First-principles data

Q: What does r²SCAN give for Sn2GeSiO8 [Pmmm, #47] (+1% isotropic strain within the (100) plane)?
A: The harmonic mean of the directional hole effective masses is 1.631 m0, the strain energy per atom is 2.044 meV atom⁻¹ and the mean in-plane stress (negative in compression) is 3.480 GPa.

Q: What does PBEsol give for hafnium zirconate [Pc, #7] (under 7.5 GPa)?
A: The harmonic mean of the directional hole effective masses is 1.636 m0.